Computed values

## slab model of the orthorhombic Pca21 HfO$_2$ (100) surface (free-standing, 6 cation layers), polar axis c, 1×2 cell, bare, doped with 1 Ti for Hf per 51 Å² cell, dopants in the outermost cation layer
r²SCAN+rVV10 results
remark: not checked against measurements
mean effective coordination number of Ti: 4.2
mean bond length of Ti: 1.870 Å
mean Bader charge of Ti: 2.25 e
mean change in the bond vectors far from the dopants: 0.01 Å